Calculated properties

Calculations on a thin film exposing the (110) face of lead selenide (about 15 Å thick, with Cd for the outermost Pb) with LDA yield an ionization potential of 5.04 eV.
With HSE06@PBE, we obtain for a (010)-oriented surface of monoclinic sodium hydroxide (15.2 Å film) an ionization potential of 5.43 eV.
Calculations on a (112̄0)-oriented surface of trigonal Ti₃Pt₃Ge₂Si [P3m1, No. 156] (8.4 Å film) with GGA-PBEsol yield an ionization potential of 4.03 eV.
Calculations on an ultrathin sheet of rhombohedral PbSnI₆ [R3, No. 146] (2 layers) with HSE03 yield an ionization potential of 6.52 eV.